DFT results

crystal & symmetry & system & functional & remark & result \\
\hline
trigonal Ti3CN2 & P-3m1, No. 164 & - & TPSS & - & DOS near EF (about ±0.4 eV) 0.359 states/eV per atom \\
InAlAsSb & R3m & - & AM05 & - & DOS near EF (about ±0.4 eV) 0.423 states/eV per atom \\
orthorhombic NiPt2CoFe4 & Amm2, No. 38 & - & DFT (PBEsol) & - & DOS near EF (about ±0.4 eV) 1.059 states/eV per atom; spin polarisation of the electronic states near the Fermi level -33.44 %; highest spin magnetic moment among all atomic sites 2.636 μ_B \\
rhombohedral HfTiCN & R3m, No. 160 & - & TPSS & - & DOS near EF (about ±0.4 eV) 0.295 states/eV per atom \\
Ba2CaIrO6 & Fm-3m & Ru substituting for Ir, 1 in 4 & DFT (PBE) & not the ground state; doubtful & DOS near EF (about ±0.4 eV) 0.354 states/eV per atom; spin polarisation of the electronic states near the Fermi level 24.91 %; total spin moment ms of the cell 10.37 μ_B; highest spin magnetic moment among all atomic sites 1.412 μ_B \\
SnW2MoS8 & P3m1 & - & DFT (PBE) & - & DOS near EF (about ±0.4 eV) 0.087 states/eV per atom \\
trigonal Sn2SSeTe2 & P3m1, No. 156 & bismuth replacing tellurium (site 2 of 2), 12.5% Bi & DFT-LDA & - & DOS near EF (about ±0.4 eV) 0.428 states/eV per atom \\
ScTaInC & P-6m2 & Pb substituting for In (next to 6 In and 6 Sc), 12.5% Pb & DFT (PBE) & - & DOS near EF (about ±0.4 eV) 0.335 states/eV per atom \\
rhombohedral ZnCoO2 & R-3m, No. 166 & - & DFT-LDA & not the ground state & DOS near EF (about ±0.4 eV) 0.578 states/eV per atom; spin polarisation of the electronic states near the Fermi level -97.13 %; highest spin magnetic moment among all atomic sites 2.557 μ_B \\
cubic Si4Ge3C & P-43m, No. 215 & neutral carbon self-interstitial, 32-atom cell & DFT (PBE) & - & DOS near EF (about ±0.4 eV) 0.209 states/eV per atom \\
trigonal Ga3PAsSb & P3m1, No. 156 & mercury replacing gallium (next to 1 As and 3 Sb), 1 in 12 & revPBE & - & DOS near EF (about ±0.4 eV) 0.107 states/eV per atom \\
cubic PbCdNa2 & F-43m, No. 216 & neutral antisite lead on the cadmium sublattice, 32-atom cell & r2SCAN meta-GGA & - & DOS near EF (about ±0.4 eV) 0.199 states/eV per atom \\
tetragonal IrCo & P4/nmm, No. 129 & - & DFT (PBEsol) & - & DOS near EF (about ±0.4 eV) 1.232 states/eV per atom; spin polarisation of the electronic states near the Fermi level -32.70 %; highest spin magnetic moment among all atomic sites 1.773 μ_B \\
rhombohedral ZrHfC2 & R-3m, No. 166 & - & DFT-LDA & - & DOS near EF (about ±0.4 eV) 0.158 states/eV per atom \\
Pa3Sb4 & I-43d & neutral Pa interstitial, 28-atom cell & DFT (PBEsol) & - & DOS near EF (about ±0.4 eV) 1.957 states/eV per atom \\
Ga2SbBi & R3m & - & r2SCAN meta-GGA & - & DOS near EF (about ±0.4 eV) 0.047 states/eV per atom \\